Simulation summary

We ran hybrid DFT (HSE06) on the neutral point defect V_{Zn} (7-fold site) in monoclinic PtY₂Zn₅ in #11 (32-atom cell) and found that its DOS within ~0.4 eV of EF is 0.434 states/eV per atom.

We ran r²SCAN+SOC on the point defect Sb_{Si} in monoclinic AuLaSiZn₂ in #5 (1 in 5) (remark: doubtful: it includes the strain energy of another functional's geometry) and found that its energy of substitution is -0.20 eV.

We ran DFT (PBEsol) on the (11-20) surface of KMg2Cd2As3 in R-3m (11.0 Å film) and found that its ionisation energy is 4.37 eV.

When a vanadium-on-Si substitution in orthorhombic Cu₂S₃Si in #36 (1 in 6) is calculated with GW (G0W0@r²SCAN), the calculated HOMO-LUMO energy gap ΔEHL is 0.878 eV.

We ran hybrid DFT (HSE06) on Zn substituting for In in Ag5In in R3m (1 in 4) (remark: doubtful: it includes the strain energy of another functional's geometry) and found that its energy of substitution is -0.19 eV.

We ran TASK on the (001) surface of Sc2TiNbGe2 in P-4m2 (14.6 Å film) and found that its DOS within ~0.2 eV of EF is 0.510 states/eV per atom.

When the (101̄0) facet of rhombohedral CaF₆Sb in #148 (8.7 Å film) is calculated with hybrid DFT (HSE06), the calculated Eg is 0.00 eV.

When the point defect Cd_{Sb} in hexagonal PSbTi₂ in #194 (12.5% Cd) is calculated with MS-B86bl, the DOS within ~0.4 eV of EF is 0.539 states/eV per atom.

When rhombohedral CaLaPTe in #160 is calculated with SevenNet-0 (machine-learned potential), the C44 is 29.61 GPa, the νH is 0.292, the speed of sound (longitudinal, polycrystalline) is 4.281 km s⁻¹, the transverse acoustic velocity vT in polycrystalline form is 2.322 km s⁻¹ and the elastic Debye temperature θD is 247.9 K.

When the neutral point defect Te_{Pt} (site 5 of 5) in trigonal PtSeTe in #156 (45-atom cell) is calculated with rVV10, the DOS within ~0.4 eV of EF is 0.382 states/eV per atom.

When a sheet of triclinic PSb in #2 (2 layers) is calculated with DFT (r2SCAN) (remark: doubtful), the workfunction is 4.54 eV.

When the neutral point defect V_{Al} in orthorhombic Al₂Fe in #70 (48-atom cell, Fe-rich) is calculated with LAK (remark: doubtful: it includes the strain energy of another functional's geometry), the ΔEf is 2.05 eV.

When the neutral point defect V_{Ba} in tetragonal Al₆BaRh in #123 (32-atom cell) is calculated with DFT (PBEsol), the DOS within ~0.4 eV of EF is 0.425 states/eV per atom.

We ran DFT (r2SCAN) on monoclinic LaNiS₃Sc in #11 and found that its volume per atom is 19.8 Å³ per atom.

When Hf8C4N in R-3m is calculated with HISS, the calculated Eg is 0.00 eV.

We ran TM on trigonal MnNiSe₂ in #164 (remark: doubtful) and found that its DOS within ~0.2 eV of EF is 0.113 states/eV per atom, its spin polarisation in the vicinity of the Fermi level is 91.17 % and its maximum site-projected spin moment is 4.123 Bohr magnetons.

When the (100) facet of tetragonal InN₃Sc₂ in #129 (9.6 Å film) is calculated with hybrid DFT (HSE06), the calculated direct gap Eg,dir is 0.850 eV.

When In3S4 in Fd-3m is calculated with PBEsol+SOC, the DOS within ~0.4 eV of EF is 0.327 states/eV per atom.

We ran r²SCAN+D3(BJ) on a neutral Sb vacancy (site 4 of 4) in In5AlAs2Sb4 in P1 (36-atom cell, from the pure elements) (remark: doubtful) and found that its ΔEf is 3.01 eV.

We ran DFT-LDA on the (010) facet of monoclinic AlInSe₂ in #9 (4.3 Å film) and found that its ionisation energy is 5.19 eV.

We ran rVV10 on rhombohedral S₂V in #160 and found that its calculated Eg is 0.00 eV.

When a (10-10) film of MoPd₅ (about 8 Å thick ({11-20} on the underlying hexagonal axes)) is calculated with DFT (r2SCAN), the calculated Eg is 0.00 eV.

When the point defect Ge_{Sb} in cubic CuPt₆Sb in #225 (1 in 4) is calculated with GAM (remark: doubtful: it includes the strain energy of another functional's geometry), the energy of substitution is -0.19 eV.

When the (110) facet of monoclinic I₅In₂Tl₃ in #12 (9.2 Å film) is calculated with DFT-LDA (remark: doubtful: it includes the strain energy of another functional's geometry), the surface energy γ is 0.21 J m-2.